First-principles data

At the r2SCAN meta-GGA level, ruthenium incorporated on the iridium sublattice (site 2 of 3) in trigonal Sc3Ir2Ni [P-3m1] (1 in 12) shows a substitution energy of 0.72 eV.